formula & space group & case & theory & strain energy [meV atom⁻¹] & mean in-plane normal stress in the tension-positive convention [GPa] \\
\hline
cubic antiperovskite Ca$_3$GeO & #221 & +3% equibiaxial strain in (001), other strain components zero & PET-OMAD-S (machine-learned potential) & 16.32 & 3.967 \\